Relaxed structures from a DFT study of these cases:
- an inhibitor layer of butanethiol (bound by BuSH → C4H9S* + ½ H2) on bare Rh(111)
- a full inhibitor layer of butanethiol (bound by BuSH → C4H9S* + ½ H2) on bare Rh(111)

They can include metastable forms and reference structures, such as a clean host or a free molecule. Learned potentials proposed many of the starting structures, and made any amorphous part.

A slab (C4H9Rh64S, net moment 2.4 μB), relaxed in r2SCAN+rVV10 with the first 32 atoms held:
78
Lattice="10.7142 0 0 -5.3571 9.2788 0 0 0 27.5" pbc="T T F"
Rh 0 1.546 6
Rh 2.679 1.546 6
Rh 5.357 1.546 6
Rh 8.036 1.546 6
Rh -1.339 3.866 6
Rh 1.339 3.866 6
Rh 4.018 3.866 6
Rh 6.696 3.866 6
Rh -2.679 6.186 6
Rh 0 6.186 6
Rh 2.679 6.186 6
Rh 5.357 6.186 6
Rh -4.018 8.506 6
Rh -1.339 8.506 6
Rh 1.339 8.506 6
Rh 4.018 8.506 6
Rh 1.339 0.773 8.187
Rh 4.018 0.773 8.187
Rh 6.696 0.773 8.187
Rh 9.375 0.773 8.187
Rh 0 3.093 8.187
Rh 2.679 3.093 8.187
Rh 5.357 3.093 8.187
Rh 8.036 3.093 8.187
Rh -1.339 5.413 8.187
Rh 1.339 5.413 8.187
Rh 4.018 5.413 8.187
Rh 6.696 5.413 8.187
Rh -2.679 7.732 8.187
Rh 0 7.732 8.187
Rh 2.679 7.732 8.187
Rh 5.357 7.732 8.187
Rh 5.354 0.003 10.345
Rh 8.027 0.004 10.345
Rh 10.704 0.001 10.347
Rh 1.334 2.32 10.345
Rh 6.691 2.316 10.343
Rh -0.007 4.64 10.342
Rh 2.674 4.64 10.342
Rh 5.357 4.639 10.346
Rh 8.026 4.638 10.35
Rh -1.344 6.965 10.347
Rh 4.011 6.965 10.349
Rh 6.691 6.96 10.345
Rh -2.68 9.278 10.346
Rh 4.019 2.317 10.353
Rh 9.364 2.318 10.356
Rh 1.334 6.98 10.376
Rh 2.665 1.549 12.501
Rh -0.002 1.551 12.503
Rh -1.333 3.872 12.499
Rh 1.334 3.864 12.505
Rh 4 3.875 12.498
Rh 6.69 3.908 12.517
Rh -2.682 6.188 12.505
Rh -0.011 6.169 12.502
Rh 2.676 6.169 12.505
Rh 5.348 6.188 12.505
Rh -4.026 8.509 12.504
Rh -1.382 8.485 12.507
Rh 4.043 8.487 12.507
Rh 5.298 1.57 12.558
Rh 8.074 1.568 12.559
Rh 1.335 8.435 12.588
S 6.682 0.875 14.171
H 7.099 3.619 14.831
H 5.393 3.343 15.199
C 6.406 3.228 15.601
C 6.697 1.756 15.802
H 6.973 5.917 15.774
H 7.691 1.573 16.213
H 5.271 5.675 16.154
H 5.946 1.256 16.417
C 6.286 5.546 16.541
C 6.567 4.081 16.855
H 7.583 3.969 17.246
H 6.395 6.175 17.425
H 5.886 3.724 17.634

A slab (C8H18Rh64S2, net moment 4.5 μB), relaxed in r2SCAN+rVV10 with the first 32 atoms held:
92
Lattice="10.7142 0 0 -5.3571 9.2788 0 0 0 27.5" pbc="T T F"
Rh 0 1.546 6
Rh 2.679 1.546 6
Rh 5.357 1.546 6
Rh 8.036 1.546 6
Rh -1.339 3.866 6
Rh 1.339 3.866 6
Rh 4.018 3.866 6
Rh 6.696 3.866 6
Rh -2.679 6.186 6
Rh 0 6.186 6
Rh 2.679 6.186 6
Rh 5.357 6.186 6
Rh -4.018 8.506 6
Rh -1.339 8.506 6
Rh 1.339 8.506 6
Rh 4.018 8.506 6
Rh 1.339 0.773 8.187
Rh 4.018 0.773 8.187
Rh 6.696 0.773 8.187
Rh 9.375 0.773 8.187
Rh 0 3.093 8.187
Rh 2.679 3.093 8.187
Rh 5.357 3.093 8.187
Rh 8.036 3.093 8.187
Rh -1.339 5.413 8.187
Rh 1.339 5.413 8.187
Rh 4.018 5.413 8.187
Rh 6.696 5.413 8.187
Rh -2.679 7.732 8.187
Rh 0 7.732 8.187
Rh 2.679 7.732 8.187
Rh 5.357 7.732 8.187
Rh -1.34 2.327 10.338
Rh 1.334 2.321 10.345
Rh 4.011 2.321 10.338
Rh 6.688 2.326 10.34
Rh -0.006 4.649 10.349
Rh 2.675 4.648 10.341
Rh -1.346 6.963 10.326
Rh 4.015 6.961 10.345
Rh 5.359 9.272 10.333
Rh -2.681 4.657 10.364
Rh 5.354 4.662 10.373
Rh -4.011 6.958 10.362
Rh 1.331 6.955 10.351
Rh -2.684 9.268 10.37
Rh -0.012 9.273 10.359
Rh 2.675 9.269 10.353
Rh -0.006 1.593 12.496
Rh 2.676 1.571 12.501
Rh 5.353 1.564 12.502
Rh 8.018 1.559 12.492
Rh -1.345 3.83 12.492
Rh 6.685 3.841 12.505
Rh 1.347 3.858 12.502
Rh 4.008 3.852 12.499
Rh 2.653 6.163 12.505
Rh 1.352 8.527 12.493
Rh -2.7 6.135 12.577
Rh 5.338 6.112 12.596
Rh 0.044 6.156 12.566
Rh 3.951 8.55 12.559
Rh -4.015 8.561 12.56
Rh -1.348 8.562 12.559
S -1.289 6.981 14.14
S 5.314 7.78 14.13
H 8.852 0.786 15.069
H 4.016 0.484 15.209
H 6.197 1.687 15.265
H -0.761 3.016 15.314
H 0.841 8.452 15.296
H 0.659 0.937 15.381
C -0.776 7.18 15.909
C 5.387 8.234 15.914
C 9.313 1.076 16.024
H 8.346 3.021 16.038
C 4.645 0.439 16.108
C -0.008 0.463 16.116
C 5.544 1.666 16.146
C -1.367 2.594 16.125
H 4.963 2.59 16.14
H -0.251 6.253 16.141
C 0.084 8.419 16.094
H -4.394 7.788 16.262
H 4.545 7.721 16.386
H -1.703 7.227 16.486
H 8.678 0.654 16.812
H 3.964 0.436 16.968
H 6.184 1.667 17.034
H 0.636 8.309 17.036
H 0.423 0.677 17.102
H -0.934 2.921 17.075

A slab (C12H27Rh64S3, net moment 5.7 μB), relaxed in r2SCAN+rVV10 with the first 32 atoms held:
106
Lattice="10.7142 0 0 -5.3571 9.2788 0 0 0 27.5" pbc="T T F"
Rh 0 1.546 6
Rh 2.679 1.546 6
Rh 5.357 1.546 6
Rh 8.036 1.546 6
Rh -1.339 3.866 6
Rh 1.339 3.866 6
Rh 4.018 3.866 6
Rh 6.696 3.866 6
Rh -2.679 6.186 6
Rh 0 6.186 6
Rh 2.679 6.186 6
Rh 5.357 6.186 6
Rh -4.018 8.506 6
Rh -1.339 8.506 6
Rh 1.339 8.506 6
Rh 4.018 8.506 6
Rh 1.339 0.773 8.187
Rh 4.018 0.773 8.187
Rh 6.696 0.773 8.187
Rh 9.375 0.773 8.187
Rh 0 3.093 8.187
Rh 2.679 3.093 8.187
Rh 5.357 3.093 8.187
Rh 8.036 3.093 8.187
Rh -1.339 5.413 8.187
Rh 1.339 5.413 8.187
Rh 4.018 5.413 8.187
Rh 6.696 5.413 8.187
Rh -2.679 7.732 8.187
Rh 0 7.732 8.187
Rh 2.679 7.732 8.187
Rh 5.357 7.732 8.187
Rh 2.667 0.004 10.345
Rh 8.035 0.003 10.321
Rh 1.33 2.319 10.339
Rh 6.69 2.322 10.347
Rh 9.373 2.31 10.35
Rh -0.006 4.643 10.339
Rh 2.677 4.644 10.332
Rh 5.349 4.645 10.345
Rh 8.021 4.645 10.34
Rh -1.347 6.967 10.337
Rh 4.015 2.323 10.387
Rh 1.346 6.973 10.368
Rh 4.016 6.968 10.35
Rh 6.678 6.963 10.385
Rh 0.007 9.276 10.36
Rh 5.348 9.274 10.355
Rh -0.016 1.592 12.486
Rh 5.332 1.563 12.492
Rh -1.351 3.887 12.5
Rh 1.29 3.873 12.49
Rh 6.721 3.863 12.503
Rh -2.671 6.178 12.5
Rh -0.023 6.178 12.493
Rh 2.633 6.176 12.531
Rh -1.326 8.485 12.497
Rh 4.046 8.506 12.549
Rh 2.673 1.55 12.578
Rh 8.021 1.602 12.558
Rh 4 3.802 12.576
Rh 5.41 6.214 12.582
Rh -3.986 8.493 12.585
Rh 1.288 8.485 12.568
S 8.071 0.034 14.138
S 3.983 5.418 14.149
S 1.719 0.545 14.398
H -1.434 8.941 14.947
H 1.796 3.729 14.989
H -3.509 6.785 15.106
H 5.802 1.247 15.236
H 1.395 6.189 15.31
H -0.545 4.51 15.364
C 3.065 0 15.547
H 7.908 2.555 15.547
H -1.812 6.586 15.485
H 5.654 3.653 15.788
C 8.366 0.502 15.903
C 3.428 5.805 15.87
C -2.788 6.811 15.934
H 9.452 0.612 15.969
H -0.28 2.91 16.047
C 1.498 4.138 15.967
H 3.725 6.849 15.998
H 3.354 0.922 16.054
C -0.001 3.961 16.141
C 1.935 5.594 16.059
C 6.104 1.599 16.232
C 7.616 1.77 16.256
H 4.296 2.776 16.477
C 5.379 2.898 16.53
H 7.613 4.753 16.522
H 4.029 5.177 16.532
C -2.739 8.211 16.529
H 2.686 8.925 16.502
H 2.038 3.545 16.716
H 5.809 0.815 16.941
C -3.143 5.75 16.961
H 1.667 5.998 17.045
H -3.716 8.48 16.951
H -0.341 4.324 17.115
H 7.945 2.099 17.251
H 6.561 5.902 17.352
H -2.031 8.216 17.369
H 5.634 3.284 17.522
H -2.452 5.773 17.809

A slab (C16H36Rh64S4, net moment 6.8 μB), relaxed in r2SCAN+rVV10 with the first 32 atoms held:
120
Lattice="10.7142 0 0 -5.3571 9.2788 0 0 0 27.5" pbc="T T F"
Rh 0 1.546 6
Rh 2.679 1.546 6
Rh 5.357 1.546 6
Rh 8.036 1.546 6
Rh -1.339 3.866 6
Rh 1.339 3.866 6
Rh 4.018 3.866 6
Rh 6.696 3.866 6
Rh -2.679 6.186 6
Rh 0 6.186 6
Rh 2.679 6.186 6
Rh 5.357 6.186 6
Rh -4.018 8.506 6
Rh -1.339 8.506 6
Rh 1.339 8.506 6
Rh 4.018 8.506 6
Rh 1.339 0.773 8.187
Rh 4.018 0.773 8.187
Rh 6.696 0.773 8.187
Rh 9.375 0.773 8.187
Rh 0 3.093 8.187
Rh 2.679 3.093 8.187
Rh 5.357 3.093 8.187
Rh 8.036 3.093 8.187
Rh -1.339 5.413 8.187
Rh 1.339 5.413 8.187
Rh 4.018 5.413 8.187
Rh 6.696 5.413 8.187
Rh -2.679 7.732 8.187
Rh 0 7.732 8.187
Rh 2.679 7.732 8.187
Rh 5.357 7.732 8.187
Rh 1.335 2.314 10.348
Rh 6.692 2.314 10.349
Rh 0 4.636 10.335
Rh 2.674 4.637 10.337
Rh 5.357 4.636 10.335
Rh 8.031 4.637 10.337
Rh -1.343 6.954 10.349
Rh 4.014 6.954 10.349
Rh -2.678 9.275 10.335
Rh -0.005 9.276 10.337
Rh 2.679 9.275 10.334
Rh 5.352 9.276 10.337
Rh 4.013 2.322 10.377
Rh 9.37 2.323 10.377
Rh 1.334 6.962 10.377
Rh 6.692 6.962 10.377
Rh -1.347 3.852 12.476
Rh 1.331 3.892 12.483
Rh 4.01 3.852 12.476
Rh 6.688 3.892 12.483
Rh -4.025 8.491 12.476
Rh -1.348 8.531 12.483
Rh 1.332 8.491 12.476
Rh 4.009 8.531 12.483
Rh -0.02 1.562 12.589
Rh 2.682 1.556 12.596
Rh 5.338 1.562 12.589
Rh 8.039 1.555 12.596
Rh -2.698 6.202 12.59
Rh 0.003 6.195 12.596
Rh 2.659 6.202 12.59
Rh 5.36 6.195 12.596
S 1.319 1.362 14.412
S 6.676 1.362 14.412
S -1.359 6.002 14.413
S 3.998 6.001 14.413
H 1.599 3.755 14.845
H 6.958 3.754 14.847
H -1.077 8.395 14.844
H 4.282 8.393 14.846
H -0.757 3.255 15.439
H 4.601 3.256 15.438
H -3.434 7.894 15.44
H 1.924 7.896 15.438
C 1.346 2.878 15.463
C 6.704 2.877 15.464
C -1.33 7.518 15.462
C 4.027 7.516 15.464
H 2.174 2.72 16.162
H 7.531 2.717 16.164
C 0.029 3.081 16.184
C 5.386 3.081 16.184
H -0.502 7.36 16.161
H 4.854 7.356 16.164
C -2.646 7.722 16.185
C 2.71 7.721 16.184
H 3.094 0.514 16.586
H 8.453 0.511 16.592
H 5.773 5.149 16.596
H 0.413 5.15 16.593
H -0.244 2.17 16.729
H 5.111 2.169 16.727
H -2.918 6.813 16.733
H 2.435 6.811 16.729
H 0.673 0.077 17.093
H 6.03 0.08 17.091
H -2.009 4.716 17.093
H 3.349 4.718 17.091
C -2.573 8.903 17.147
C 2.783 8.9 17.149
C 0.101 4.259 17.15
C 5.458 4.257 17.151
C -1.233 4.516 17.836
C 4.123 4.515 17.835
C -3.906 9.162 17.835
C 1.449 9.159 17.835
H 0.881 4.072 17.898
H 6.236 4.068 17.9
H -1.792 8.72 17.894
H 3.562 8.712 17.897
H -1.547 3.647 18.42
H 3.806 3.645 18.417
H -4.217 8.295 18.425
H 1.133 8.29 18.42
H 1.5 0.745 18.505
H 6.855 0.738 18.509
H -1.184 5.374 18.511
H 4.172 5.371 18.513

A slab (C20H45Rh64S5, net moment 7.2 μB), relaxed in r2SCAN+rVV10 with the first 32 atoms held:
134
Lattice="10.7142 0 0 -5.3571 9.2788 0 0 0 27.5" pbc="T T F"
Rh 0 1.546 6
Rh 2.679 1.546 6
Rh 5.357 1.546 6
Rh 8.036 1.546 6
Rh -1.339 3.866 6
Rh 1.339 3.866 6
Rh 4.018 3.866 6
Rh 6.696 3.866 6
Rh -2.679 6.186 6
Rh 0 6.186 6
Rh 2.679 6.186 6
Rh 5.357 6.186 6
Rh -4.018 8.506 6
Rh -1.339 8.506 6
Rh 1.339 8.506 6
Rh 4.018 8.506 6
Rh 1.339 0.773 8.187
Rh 4.018 0.773 8.187
Rh 6.696 0.773 8.187
Rh 9.375 0.773 8.187
Rh 0 3.093 8.187
Rh 2.679 3.093 8.187
Rh 5.357 3.093 8.187
Rh 8.036 3.093 8.187
Rh -1.339 5.413 8.187
Rh 1.339 5.413 8.187
Rh 4.018 5.413 8.187
Rh 6.696 5.413 8.187
Rh -2.679 7.732 8.187
Rh 0 7.732 8.187
Rh 2.679 7.732 8.187
Rh 5.357 7.732 8.187
Rh 8.034 0.007 10.346
Rh 1.333 2.322 10.341
Rh 4.015 2.319 10.34
Rh 9.366 2.315 10.329
Rh -0.004 4.643 10.342
Rh 2.684 4.645 10.345
Rh -1.352 6.969 10.34
Rh 1.329 6.972 10.332
Rh 4.009 6.96 10.338
Rh 6.693 6.96 10.334
Rh 5.358 9.268 10.349
Rh 2.678 0.012 10.358
Rh 5.359 0.015 10.389
Rh 6.695 2.32 10.367
Rh 5.345 4.629 10.374
Rh 8.028 4.644 10.37
Rh -0.005 1.549 12.543
Rh 2.666 1.521 12.545
Rh -1.341 3.907 12.46
Rh 1.277 3.918 12.529
Rh 4.029 3.905 12.543
Rh 0.003 6.177 12.492
Rh 5.372 6.177 12.499
Rh -4.033 8.516 12.464
Rh 1.306 8.517 12.471
Rh 5.366 1.532 12.61
Rh 8.085 1.553 12.578
Rh 6.703 3.881 12.58
Rh -2.706 6.186 12.588
Rh 2.651 6.216 12.562
Rh -1.331 8.508 12.583
Rh 4.039 8.459 12.572
S 2.556 3.078 14.134
S 9.505 1.511 14.438
S 6.293 2.615 14.434
S -1.956 7.301 14.423
S 3.37 7.256 14.435
H 1.485 8.807 14.633
H -3.796 8.886 14.725
H -2.043 3.733 14.962
H -0.286 3.639 15.134
C -1.222 3.118 15.348
C 2.11 8.234 15.348
C -3.203 8.248 15.402
H 4.595 4.045 15.497
H 6.024 6.724 15.57
H 0.621 6.728 15.703
H 1.267 2.024 15.825
C 5.563 3.641 15.793
C 2.182 2.623 15.875
H 6.261 4.48 15.869
H 2.692 8.986 15.893
H -2.603 8.917 16.029
H 3.002 1.966 16.17
C -4.113 7.374 16.237
C 1.216 7.446 16.281
H -0.243 9.01 16.26
H 5.066 8.859 16.382
H 1.193 4.427 16.484
H 2.927 4.485 16.649
C -1.406 2.847 16.832
C 2.059 3.831 16.782
H -3.521 6.725 16.895
H 8.424 2.217 16.976
H 1.814 6.876 17.001
C 0.294 8.42 17.013
H 4.729 2.107 17.071
C 5.542 2.841 17.087
C 5.646 8.228 17.066
H 6.458 2.247 17.151
H -0.559 2.264 17.211
H -2.429 4.684 17.237
H 4.161 6.681 17.296
H -0.699 4.792 17.413
H -1.323 7.039 17.401
C -1.556 4.143 17.62
H 0.908 9.134 17.576
H -4.489 8.911 17.702
C 4.708 7.391 17.922
C -0.697 7.746 17.949
C 1.95 3.423 18.249
C 5.434 3.705 18.338
H 4.544 4.336 18.28
H 1.077 2.779 18.387
H 6.284 4.395 18.369
H 3.975 8.012 18.445
H -1.355 8.477 18.427
H 2.817 2.809 18.51
H 5.26 6.818 18.672
H -0.184 7.196 18.742
H 0.97 5.213 18.978
C -1.691 3.925 19.119
H 2.727 5.277 19.072
C 1.862 4.619 19.187
H 8.166 3.29 19.347
H -0.804 3.438 19.53
H 4.526 2.212 19.629
C 5.398 2.869 19.61
H -1.826 4.871 19.649
H 6.28 2.228 19.683
H 1.817 4.305 20.231
H 5.364 3.495 20.504

A slab (C24H54Rh64S6, net moment 7.6 μB), relaxed in r2SCAN+rVV10 with the first 32 atoms held:
148
Lattice="10.7142 0 0 -5.3571 9.2788 0 0 0 27.5" pbc="T T F"
Rh 0 1.546 6
Rh 2.679 1.546 6
Rh 5.357 1.546 6
Rh 8.036 1.546 6
Rh -1.339 3.866 6
Rh 1.339 3.866 6
Rh 4.018 3.866 6
Rh 6.696 3.866 6
Rh -2.679 6.186 6
Rh 0 6.186 6
Rh 2.679 6.186 6
Rh 5.357 6.186 6
Rh -4.018 8.506 6
Rh -1.339 8.506 6
Rh 1.339 8.506 6
Rh 4.018 8.506 6
Rh 1.339 0.773 8.187
Rh 4.018 0.773 8.187
Rh 6.696 0.773 8.187
Rh 9.375 0.773 8.187
Rh 0 3.093 8.187
Rh 2.679 3.093 8.187
Rh 5.357 3.093 8.187
Rh 8.036 3.093 8.187
Rh -1.339 5.413 8.187
Rh 1.339 5.413 8.187
Rh 4.018 5.413 8.187
Rh 6.696 5.413 8.187
Rh -2.679 7.732 8.187
Rh 0 7.732 8.187
Rh 2.679 7.732 8.187
Rh 5.357 7.732 8.187
Rh 0.009 0.002 10.326
Rh 8.034 0.003 10.345
Rh 1.34 2.32 10.336
Rh 4.017 2.321 10.341
Rh 9.368 2.324 10.323
Rh -0.002 4.643 10.345
Rh 2.688 4.641 10.326
Rh -4.018 6.96 10.341
Rh 1.332 6.964 10.323
Rh 4.019 6.959 10.336
Rh 5.348 0.02 10.383
Rh 6.694 2.324 10.365
Rh 5.346 4.634 10.384
Rh -2.687 4.66 10.384
Rh -1.342 6.963 10.366
Rh -2.689 9.273 10.384
Rh -0.014 1.587 12.544
Rh -1.344 3.907 12.459
Rh 1.301 3.867 12.503
Rh 4.025 3.897 12.534
Rh 2.665 6.226 12.542
Rh -4.011 8.537 12.535
Rh 1.334 8.547 12.458
Rh 3.979 8.507 12.503
Rh 2.667 1.518 12.556
Rh 5.359 1.54 12.612
Rh 8.076 1.551 12.575
Rh 6.704 3.871 12.578
Rh -2.676 6.179 12.613
Rh 0.04 6.191 12.575
Rh 5.346 6.157 12.555
Rh -1.332 8.51 12.579
S 2.542 3.034 14.182
S 5.222 7.674 14.18
S 9.468 1.617 14.436
S 1.434 6.254 14.434
S 6.249 2.643 14.467
S -1.786 7.284 14.471
H -2.066 3.874 14.875
H 0.609 8.506 14.887
H -0.319 3.748 15.117
H 2.359 8.386 15.115
C -1.273 3.246 15.3
C 1.409 7.881 15.303
H 4.607 4.25 15.361
H -3.432 8.886 15.365
C 5.546 3.824 15.717
H 6.295 4.622 15.714
C -2.488 8.47 15.718
H -1.744 9.274 15.703
H 1.121 2.017 15.81
H 3.818 6.644 15.813
C 2.06 2.57 15.908
C 4.751 7.208 15.908
H 2.835 1.871 16.226
H 5.535 6.519 16.225
H 1.139 4.407 16.539
H 3.808 9.034 16.541
H 2.866 4.375 16.74
H -5.179 9.024 16.735
C -1.518 3.004 16.778
C 1.965 3.761 16.842
C 1.173 7.627 16.781
C 4.643 8.399 16.841
H 8.283 2.409 16.891
H 0.271 7.017 16.894
H 4.573 2.53 17.148
C 5.44 3.199 17.1
H -2.496 4.871 17.14
C -2.581 7.856 17.107
H 5.522 0.196 17.158
H -0.709 2.393 17.193
H 1.994 7.027 17.189
H -3.436 7.174 17.164
H 6.313 2.566 17.285
H -1.696 7.241 17.298
H 7.246 0.284 17.39
H -0.772 4.931 17.372
C -1.654 4.307 17.553
C 1.018 8.922 17.565
H 1.815 0.29 18.002
H 4.503 4.913 18.019
H 3.553 0.279 18.163
C 5.349 4.245 18.209
H 6.242 4.879 18.169
C -2.69 8.914 18.205
C 1.801 3.342 18.3
C 4.49 7.979 18.3
H 0.893 2.74 18.41
H 3.591 7.366 18.415
H 2.628 2.683 18.582
H 5.327 7.33 18.579
H 8.938 0.548 18.986
C -1.845 4.086 19.045
H 0.913 5.202 18.982
C 0.83 8.682 19.055
H -0.028 0.496 19.187
H 8.008 3.442 19.233
C 1.739 4.537 19.244
H 2.66 5.124 19.196
H -0.01 8.007 19.233
C 4.418 9.174 19.242
H -0.973 3.601 19.489
H 1.716 8.22 19.497
H 5.988 0.332 19.596
C 5.223 3.635 19.599
H -2.011 5.027 19.577
C -2.818 8.322 19.603
H 4.303 3.056 19.7
H -3.725 7.723 19.703
H 6.055 2.959 19.809
H -1.973 7.67 19.834
H 1.6 4.223 20.28
H 4.292 8.86 20.281
H 5.218 4.404 20.375
H -2.851 9.104 20.365

A slab (Rh64, net moment 0.7 μB), relaxed in r2SCAN+rVV10 with the first 32 atoms held:
64
Lattice="10.7142 0 0 -5.3571 9.2788 0 0 0 27.5" pbc="T T F"
Rh 0 1.546 6
Rh 2.679 1.546 6
Rh 5.357 1.546 6
Rh 8.036 1.546 6
Rh -1.339 3.866 6
Rh 1.339 3.866 6
Rh 4.018 3.866 6
Rh 6.696 3.866 6
Rh -2.679 6.186 6
Rh 0 6.186 6
Rh 2.679 6.186 6
Rh 5.357 6.186 6
Rh -4.018 8.506 6
Rh -1.339 8.506 6
Rh 1.339 8.506 6
Rh 4.018 8.506 6
Rh 1.339 0.773 8.187
Rh 4.018 0.773 8.187
Rh 6.696 0.773 8.187
Rh 9.375 0.773 8.187
Rh 0 3.093 8.187
Rh 2.679 3.093 8.187
Rh 5.357 3.093 8.187
Rh 8.036 3.093 8.187
Rh -1.339 5.413 8.187
Rh 1.339 5.413 8.187
Rh 4.018 5.413 8.187
Rh 6.696 5.413 8.187
Rh -2.679 7.732 8.187
Rh 0 7.732 8.187
Rh 2.679 7.732 8.187
Rh 5.357 7.732 8.187
Rh 2.672 0.004 10.347
Rh 5.351 0.004 10.347
Rh 8.03 0.004 10.347
Rh 10.708 0.004 10.348
Rh 1.333 2.323 10.348
Rh 4.012 2.323 10.347
Rh 6.69 2.323 10.347
Rh 9.369 2.323 10.347
Rh -0.006 4.643 10.347
Rh 2.672 4.643 10.348
Rh 5.351 4.643 10.347
Rh 8.03 4.643 10.348
Rh -1.345 6.963 10.348
Rh 1.333 6.963 10.347
Rh 4.012 6.963 10.348
Rh 6.69 6.963 10.347
Rh -0.007 1.551 12.508
Rh 2.671 1.55 12.508
Rh 5.35 1.551 12.508
Rh 8.029 1.551 12.508
Rh -1.346 3.87 12.508
Rh 1.332 3.87 12.508
Rh 4.011 3.87 12.508
Rh 6.689 3.87 12.508
Rh -2.686 6.19 12.508
Rh -0.007 6.19 12.508
Rh 2.671 6.19 12.508
Rh 5.35 6.19 12.508
Rh -4.025 8.51 12.508
Rh -1.347 8.51 12.508
Rh 1.332 8.51 12.508
Rh 4.011 8.51 12.508

A slab (C24H54Rh64S6), relaxed in r2SCAN+rVV10 with the first 32 atoms held:
148
Lattice="10.7142 0 0 -5.3571 9.2788 0 0 0 27.5" pbc="T T F"
Rh 0 1.546 6
Rh 2.679 1.546 6
Rh 5.357 1.546 6
Rh 8.036 1.546 6
Rh -1.339 3.866 6
Rh 1.339 3.866 6
Rh 4.018 3.866 6
Rh 6.696 3.866 6
Rh -2.679 6.186 6
Rh 0 6.186 6
Rh 2.679 6.186 6
Rh 5.357 6.186 6
Rh -4.018 8.506 6
Rh -1.339 8.506 6
Rh 1.339 8.506 6
Rh 4.018 8.506 6
Rh 1.339 0.773 8.187
Rh 4.018 0.773 8.187
Rh 6.696 0.773 8.187
Rh 9.375 0.773 8.187
Rh 0 3.093 8.187
Rh 2.679 3.093 8.187
Rh 5.357 3.093 8.187
Rh 8.036 3.093 8.187
Rh -1.339 5.413 8.187
Rh 1.339 5.413 8.187
Rh 4.018 5.413 8.187
Rh 6.696 5.413 8.187
Rh -2.679 7.732 8.187
Rh 0 7.732 8.187
Rh 2.679 7.732 8.187
Rh 5.357 7.732 8.187
Rh 1.338 2.319 10.324
Rh 4.024 2.317 10.313
Rh 9.366 2.321 10.335
Rh 5.361 4.637 10.341
Rh 8.032 4.644 10.31
Rh -2.673 9.265 10.347
Rh 2.672 9.269 10.345
Rh 5.356 9.275 10.349
Rh 6.691 2.315 10.351
Rh 2.69 4.643 10.352
Rh 0.002 4.658 10.364
Rh -1.348 6.956 10.368
Rh 1.346 6.95 10.352
Rh 4.027 6.967 10.365
Rh 6.693 6.955 10.356
Rh -0.01 9.255 10.367
Rh 5.361 1.518 12.52
Rh 0.021 1.58 12.461
Rh 2.631 1.568 12.489
Rh 8.018 1.553 12.517
Rh 4.009 3.822 12.543
Rh 6.7 3.839 12.49
Rh -1.3 3.855 12.535
Rh 1.332 3.852 12.48
Rh -2.7 6.155 12.532
Rh 1.312 8.483 12.527
Rh 0.024 6.175 12.582
Rh 2.722 6.165 12.601
Rh 5.358 6.207 12.555
Rh -4.042 8.532 12.559
Rh -1.396 8.531 12.62
Rh 4.032 8.552 12.588
S 4.444 2.442 14.325
S -2.479 4.658 14.258
S 8.58 0.483 14.394
S 4.149 5.801 14.407
S 0.976 7.227 14.41
S -2.843 8.271 14.446
H -0.833 2.387 15.17
H 1.856 1.185 15.335
H 5.872 0.014 15.545
H -1.297 6.277 15.542
H -0.082 0.837 15.589
C 9.692 1.383 15.558
H 6.495 2.468 15.561
H 5.73 4.069 15.561
C 2.436 0.341 15.714
C 5.553 3.002 15.699
H 5.402 7.364 15.704
H 3.682 7.815 15.679
H 3.461 0.69 15.813
C -1.587 5.256 15.772
C 4.381 6.986 15.801
H -0.794 8.129 15.846
C 0.288 8.253 15.796
H -0.687 4.642 15.862
H 8.016 1.856 16.81
H 7.323 5.756 16.816
C 8.998 1.383 16.913
C 4.875 2.678 17.018
H 3.888 3.154 17.046
C -2.473 5.182 16.997
H 2.046 7.899 16.968
H -4.522 8.962 17.008
C -3.434 9.074 17.037
H 4.696 1.603 17.059
H 4.759 5.313 17.084
C 4.159 6.225 17.099
C 0.963 7.808 17.082
H 8.797 0.346 17.202
H 7.931 4.148 17.166
H 3.114 5.899 17.152
H 0.758 6.743 17.248
H -3.038 8.062 17.19
H -0.839 3.134 17.809
H 0.102 1.68 17.991
C -0.917 2.063 18.015
H 2.006 1.699 18.057
H -1.516 6.772 18.081
H 6.204 0.374 18.167
C 2.325 0.665 18.225
H 6.656 2.591 18.211
H 5.883 4.149 18.23
C -1.767 5.72 18.241
H 3.411 0.712 18.272
C 5.677 3.077 18.251
C 4.522 7.03 18.342
H 5.586 7.279 18.306
H 3.995 7.99 18.329
H -0.576 8.643 18.325
C 0.518 8.617 18.294
H -0.809 5.203 18.368
C 9.212 1.832 19.403
H 7.156 6.086 19.408
H 8.192 2.212 19.485
C -2.597 5.576 19.509
H 0.705 0.092 19.56
C 1.795 0.149 19.554
H 9.175 0.764 19.636
C 4.985 2.713 19.559
H 3.978 3.135 19.6
C 4.216 6.292 19.637
C 1.04 8.068 19.613
H 2.131 8.072 19.636
H 4.896 1.631 19.675
H 7.91 4.526 19.727
H 4.84 5.404 19.74
H 3.175 5.965 19.667
H 0.709 7.037 19.765
H -3.18 8.424 19.757
H -0.903 2.319 20.176
H 2.101 0.795 20.38
H 5.541 3.093 20.42
H -2.082 6.003 20.372
H 4.395 6.923 20.511
H 0.69 8.662 20.46
